DFT results

At the r2SCAN+rVV10 level, Cs₂Rb₂ZnAs₂ (cesium rubidium zinc arsenide) in #166 shows a maximum phonon wavenumber of 343 cm-1, a highest LO phonon frequency at Γ of 343 cm-1, a first moment of the normalized phonon density of states of 85 cm-1, a ΘD from the first moment of the phonon DOS of 163 K, a widest gap in the phonon density of states of 114 cm-1 and an energy of zero-point lattice vibrations of 15.8 meV per atom.
At the DFT-r2SCAN level, Pr3WO6(BO3) in P63 (at 600 K) shows a frequency at 50% cumulative lattice thermal conductivity of 46 cm-1 and a frequency at 90% cumulative lattice thermal conductivity of 180 cm-1.
According to DFT-r2SCAN, BaAg₂TiO₄ (barium silver titanium oxide) in #23 has a first moment of the normalized silver partial phonon density of states of 96 cm-1, a first moment of the normalized barium partial phonon density of states of 88 cm-1, a first moment of the normalized titanium partial phonon density of states of 350 cm-1 and a first moment of the normalized oxygen partial phonon density of states of 361 cm-1.
According to r2SCAN+U, LiFeO2 in Pna21 (remark: without LO-TO splitting) has a highest phonon wavenumber at q = 0 (without LO–TO splitting) of 687 cm-1.
At the r2SCAN and HSE06 level, Tm₆ReO₁₂ (thulium rhenium oxide) in #148 shows an εs of 19.7.
According to DFT-r2SCAN, Ba1 Mo2 O12 P2 in #14 (at 600 K) has a median mean free path of heat-carrying phonons of 5.0 nm, a median group velocity of heat-carrying phonons of 2.2 km/s and a median relaxation time τ of the heat carriers of 2.4 ps.
According to r2SCAN+rVV10 and r2SCAN, AgC3N2H6S in P-1 has an electron Fröhlich coupling constant of 3.27, an electron polaron binding energy of 60 meV, an electron polaron effective mass of 2.7 m_e, a hole Fröhlich coupling constant of 5.96 and an effective LO phonon energy ħω_LO of 18 meV.
At the DFT-r2SCAN level, Rb₂UO₂Cl₄·2H₂O in #2 shows a root-mean-square displacement of Rb along one axis at 298 K of 0.194 Å, a root-mean-square displacement of U along one axis at 298 K of 0.161 Å, a root-mean-square displacement of O along one axis at 298 K of 0.208 Å, a root-mean-square displacement of H along one axis at 298 K of 0.293 Å and a root-mean-square displacement of Cl along one axis at 298 K of 0.208 Å.
At the DFT-r2SCAN level, Na4Ga3Ge3O12(BH4) in P-43n shows a vibrational free energy F_vib at T = 50 K of 95 meV per atom, a vibrational free energy F_vib at T = 100 K of 93 meV per atom, a vibrational free energy F_vib at T = 200 K of 83 meV per atom, a vibrational free energy F_vib at T = 298 K of 67 meV per atom, a vibrational free energy F_vib at T = 600 K of -15 meV per atom and a vibrational free energy F_vib at T = 1000 K of -176 meV per atom.
At the DFT-r2SCAN level, CaCuMg₁₄O₁₆ (calcium copper magnesium oxide) in #47 shows a root-mean-square displacement of calcium atoms along a at 298 K of 0.052 Å, a b-axis RMS displacement of Ca at 298 K of 0.062 Å, a Ca c-axis RMS displacement at 298 K of 0.060 Å, a root-mean-square displacement of copper atoms along a at 298 K of 0.067 Å, a b-axis RMS displacement of Cu at 298 K of 0.054 Å and a Cu c-axis RMS displacement at 298 K of 0.072 Å.
At the r2SCAN+rVV10 level, Mn2CrSe6 in C2/m shows an average on-site force constant of Mn of 165 N/m, an average on-site force constant of Cr of 133 N/m and an average on-site force constant of Se of 111 N/m.
At the r2SCAN+U level, NiMn₂O₆ (nickel manganese oxide) in #162 (remark: may be too low, without LO-TO splitting) shows a maximum phonon wavenumber of 680 cm-1.
According to DFT-r2SCAN, NaEuAsS4 in Ama2 has a first moment of the normalized phonon density of states of 186 cm-1, a ΘD from the first moment of the phonon DOS of 356 K, a widest gap in the phonon density of states of 46 cm-1, an energy of zero-point lattice vibrations of 34.5 meV per atom and a constant-volume specific heat capacity at 298 K of 0.424 J/g·K.
According to r2SCAN + SOC, hole transport in thallium bismuth ditelluride in #166 (remark: The undoped crystal's own electrons and holes change the coefficient by 10 μV/K or more up to 10¹⁹ per cm³ at 300 K, up to 10¹⁹ at 600 K and up to 10²⁰ at 900 K, and the second set's often at heavier doping and lower temperature too. Those values, of which some even have their sign reversed, hang on the gap, and on giving electrons and holes the same relaxation time. r2SCAN usually makes a gap too narrow. HSE06 gives these bands a gap of 0.05 eV) has a S at carrier concentration 1e+18 cm⁻³ and T = 300 K of 95 μV K⁻¹, a S at carrier concentration 1e+19 cm⁻³ and T = 300 K of 173 μV K⁻¹, a S at carrier concentration 1e+20 cm⁻³ and T = 300 K of 80 μV K⁻¹ and a S at carrier concentration 1e+21 cm⁻³ and T = 300 K of 42 μV K⁻¹.
According to DFT-HSE06, the indium 3d5/2 core state in intermetallic Au₃In₂ in #164 has an electron binding energy with the Fermi level taken as zero of 441.51 eV.
At the DFT-r2SCAN level, Li₂ZnSnSe₄ (lithium zinc tin selenide) in #7 shows an εs of 8.0.
According to DFT-r2SCAN, YMgIn in P-62m has a vibrational free energy F_vib at T = 50 K of 27 meV per atom, a vibrational free energy F_vib at T = 100 K of 22 meV per atom, a vibrational free energy F_vib at T = 200 K of 0.0 meV per atom, a vibrational free energy F_vib at T = 298 K of -32 meV per atom, a vibrational free energy F_vib at T = 600 K of -177 meV per atom and a vibrational free energy F_vib at T = 1000 K of -427 meV per atom.
At the r2SCAN+rVV10 level, ordered CdTe₀.₂₅Se₀.₇₅ in #160 shows a first moment of the normalized cadmium partial phonon density of states of 98 cm-1, a first moment of the normalized tellurium partial phonon density of states of 112 cm-1 and a first moment of the normalized selenium partial phonon density of states of 144 cm-1.
According to r2SCAN + SOC, Cu2HgSiSe3S in Cm (remark: The undoped crystal's own electrons and holes change the coefficient by 10 μV/K or more up to 10¹⁹ per cm³ at 600 K and up to 10²⁰ at 900 K, and the second set's often at heavier doping and lower temperature too. Those values, of which some even have their sign reversed, hang on the gap, and on giving electrons and holes the same relaxation time. r2SCAN usually makes a gap too narrow. HSE06 gives these bands a gap of 1.05 eV) has an intrinsic thermopower at 300 K of -416 μV K⁻¹, an intrinsic thermopower at 600 K of -202 μV K⁻¹ and an intrinsic thermopower at 900 K of -149 μV K⁻¹.
At the HSE06 + SOC level, electrons in Ba2SrTi2O7 in I4/mmm shows a S at carrier concentration 1e+18 cm⁻³ and T = 600 K of -594 μV K⁻¹, a S at carrier concentration 1e+19 cm⁻³ and T = 600 K of -397 μV K⁻¹, a S at carrier concentration 1e+20 cm⁻³ and T = 600 K of -206 μV K⁻¹ and a S at carrier concentration 1e+21 cm⁻³ and T = 600 K of -51 μV K⁻¹.
At the r2SCAN + SOC level, hole transport in ScInS₂ (scandium indium sulfide) in #160 (remark: The undoped crystal's own electrons and holes change the coefficient by 10 μV/K or more up to 10¹⁸ per cm³ at 600 K and up to 10¹⁹ at 900 K, and the second set's often at heavier doping and lower temperature too. Those values hang on the gap, and on giving electrons and holes the same relaxation time. r2SCAN usually makes a gap too narrow. HSE06 gives these bands a gap of 0.88 eV) shows a S at carrier concentration 1e+18 cm⁻³ and T = 300 K of 388 μV K⁻¹, a S at carrier concentration 1e+19 cm⁻³ and T = 300 K of 199 μV K⁻¹ and a S at carrier concentration 1e+20 cm⁻³ and T = 300 K of 60 μV K⁻¹.
At the r2SCAN and r2SCAN+rVV10 level, Sb2Si3O9 in P63/m shows a highest infrared-active longitudinal optical mode frequency of 1126 cm-1.
At the r2SCAN + SOC level, hole transport in magnesium indate in #91 shows a S at carrier concentration 1e+18 cm⁻³ and T = 900 K of 866 μV K⁻¹, a S at carrier concentration 1e+19 cm⁻³ and T = 900 K of 668 μV K⁻¹, a S at carrier concentration 1e+20 cm⁻³ and T = 900 K of 470 μV K⁻¹ and a S at carrier concentration 1e+21 cm⁻³ and T = 900 K of 272 μV K⁻¹.
According to DFT-r2SCAN, Cs₃AuSi₄ (cesium gold silicide) in #59 (at 300 K) has an a-axis lattice thermal conductivity of 0.50 W m-1 K-1, a lattice thermal conductivity κl in the b direction of 0.35 W m-1 K-1 and a lattice thermal conductivity κl in the c direction of 0.75 W m-1 K-1.
At the HSE06 + SOC level, hole transport in arsenic oxide trifluoride in #1 shows a S at carrier concentration 1e+18 cm⁻³ and T = 900 K of 795 μV K⁻¹, a S at carrier concentration 1e+19 cm⁻³ and T = 900 K of 596 μV K⁻¹, a S at carrier concentration 1e+20 cm⁻³ and T = 900 K of 398 μV K⁻¹ and a S at carrier concentration 1e+21 cm⁻³ and T = 900 K of 199 μV K⁻¹.
According to r2SCAN + SOC, trizirconium tetranitride in #227 (remark: The undoped crystal's own electrons and holes change the coefficient by 10 μV/K or more up to 10¹⁸ per cm³ at 900 K, and the second set's often at heavier doping and lower temperature too. Those values hang on the gap, and on giving electrons and holes the same relaxation time. r2SCAN usually makes a gap too narrow. HSE06 gives these bands a gap of 1.59 eV) has a σ/τ at zero doping and T = 600 K of 0.0011 ×10¹⁸ per Ω m s and a σ/τ at zero doping and T = 900 K of 0.045 ×10¹⁸ per Ω m s.
According to DFT-r2SCAN, O1 S1 Zn2 in #122 (at 300 K) has a median mean free path of heat-carrying phonons of 180 nm, a median group velocity of heat-carrying phonons of 3.0 km/s and a median relaxation time τ of the heat carriers of 55 ps.
At the DFT-r2SCAN level, CsPb(CO3)F in P-6m2 shows a Kurtz–Perry effective second-harmonic generation coefficient dKP of 5.56 pm/V, a d_max for E(2ω) ∥ E(ω) of 8.06 pm/V and a Miller's delta of 0.554 pm/V.
According to r2SCAN and r2SCAN+rVV10, CaLaAsSe in R3m has an εs of 18.3.
At the DFT-r2SCAN level, LiOsF6 in R-3 shows a root-mean-square displacement of Li along one axis at 0 K of 0.091 Å, a root-mean-square displacement of Os along one axis at 0 K of 0.034 Å and a root-mean-square displacement of F along one axis at 0 K of 0.067 Å.
At the r2SCAN + SOC level, Cu2 Se2 Sn1 Te2 Zn1 in #42 (remark: The undoped crystal's own electrons and holes change the coefficient by 10 μV/K or more up to 10²⁰ per cm³ at 300 K, up to 10²⁰ at 600 K and up to 10²¹ at 900 K, and the second set's often at heavier doping and lower temperature too. Those values hang on the overlap, and on giving electrons and holes the same relaxation time. r2SCAN can close a real gap. HSE06 gives these bands a gap of 0.19 eV) shows an equilibrium electron-hole pair density of the undoped crystal at 300 K of 5.2e+19 cm⁻³, an equilibrium electron-hole pair density of the undoped crystal at 600 K of 7.1e+19 cm⁻³ and an equilibrium electron-hole pair density of the undoped crystal at 900 K of 1.1e+20 cm⁻³.
At the DFT-r2SCAN level, Al1 Bi1 O6 Te1 in #163 shows a root-mean-square displacement of Bi along one axis at 0 K of 0.032 Å, a root-mean-square displacement of Al along one axis at 0 K of 0.044 Å, a root-mean-square displacement of Te along one axis at 0 K of 0.028 Å and a root-mean-square displacement of O along one axis at 0 K of 0.054 Å.